Calculated properties

Formula  System  Functional  Remark  Result
silicon-doped InP (F-43m) with a dopant concentration of 6.1×10²⁰ atoms/cm³ (3.12% of the phosphorus replaced)  neutral dopants in a periodic supercell, lattice constants fixed at the undoped r2SCAN+rVV10 values, without SOC  LAK on r2SCAN geometries  not checked against measurements  ratio of free-hole concentration to dopant concentration 1
HfO$_2$($\bar{1}$11) (monoclinic, fluorinated surface, 18.3 F/nm²)  ligand transfer F* + AlCl(CH3)2 → CH3* + AlFCl(CH3), which hands CH3 to a top Hf atom (originally bonded to 5 F and 3 O), cell area 1.31 nm²  r2SCAN+rVV10  the starting site has a lower form; the surface is metastable, as it has a lower form  ZPE contribution to the adsorption energy of the unreacted adsorbed state 0.06 eV
diamond (carbon)  substitutional Si, uncharged defects, concentration 1×10^20 cm^-3  PBEsol (partly with r2SCAN force constants) + T-matrix and Boltzmann transport  the same calculation in r2SCAN missed its lab check  phonon thermal conductivity at 300 K with mean free paths limited to 20 nm by boundary scattering 65.5 W m⁻¹ K⁻¹; phonon thermal conductivity at 300 K with mean free paths limited to 100 nm by boundary scattering 186 W m⁻¹ K⁻¹; phonon thermal conductivity at 300 K with mean free paths limited to 1000 nm by boundary scattering 437 W m⁻¹ K⁻¹
aqueous-phase ligand substitution [Mn(H$_2$O)$_6$]²⁺ + C$_2$H$_3$O$_2$⁻ → [Mn(C$_2$H$_3$O$_2$)(H$_2$O)$_4$]⁺ + 2 H$_2$O  ligand, in any protonation state: acetate  ωB97M-V/C-PCM//B3LYP-D4 with no outer waters  the same calculation in ωB97M-V/SMD missed its lab check  log10 of the stability constant at 25 °C 10.9
the gas-phase silylation RuCl2(CO)3 + Si2H6 → Ru(SiH3)Cl(CO)3 + SiH3Cl  -  transition-state theory with Eckart tunneling on PBE0-D3(BJ)//ωB97X-D3(BJ)  not checked against measurements; overstated, as the saddle lies below the reactants  log₁₀ of the rate coefficient in cm³ molecule⁻¹ s⁻¹ at 100 °C in the high-pressure limit -13.4; log₁₀ of the rate coefficient in cm³ molecule⁻¹ s⁻¹ at 200 °C in the high-pressure limit -13.9; log₁₀ of the rate coefficient in cm³ molecule⁻¹ s⁻¹ at 300 °C in the high-pressure limit -14.1; log₁₀ of the rate coefficient in cm³ molecule⁻¹ s⁻¹ at 400 °C in the high-pressure limit -14.3
Ni(cyclo[CCHCHCHCH])Cp adsorbed on Ni(111)  -  optB88-vdW//rev-vdW-DF2  the same calculation in rev-vdW-DF2 missed its lab check  formation energy relative to Ni(s), CH$_4$(g) and H$_2$(g) 9.90 eV
Ge (germanium)  As in an interstitial position, q = -1, n$_{def}$ = 1 × 10²⁰ cm⁻³, no scattering by free carriers  r2SCAN + T-matrix and Boltzmann transport  this method missed its lab check on dopants that give free carriers; rough, as an atom is too loosely held to be harmonic  average rate of phonon scattering by defects at 0.5 THz 0.13 ns⁻¹; average rate of phonon scattering by defects at 1 THz 5.3 ns⁻¹; average rate of phonon scattering by defects at 1.5 THz 29 ns⁻¹; average rate of phonon scattering by defects at 2 THz 120 ns⁻¹; average rate of phonon scattering by defects at 3 THz 92 ns⁻¹; average rate of phonon scattering by defects at 4 THz 35 ns⁻¹
amorphous InGaZnO4 of low density (4.75 g/cm³)  O atom (bonded to 1 In, 1 Ga and 1 Zn; 3.06 Å from the defect) at an O vacancy holding one H (charge +1; as H on metal; the missing O was bonded to 2 In and 1 Zn; nearest metals In at 2.1 Å, Zn at 2.5 Å, In at 2.6 Å, Zn at 2.9 Å and Zn at 3.7 Å)  HSE06 on r2SCAN geometries  such values missed their lab check; a learned potential made the glass  oxygen-17 quadrupolar coupling C_Q 5.82 MHz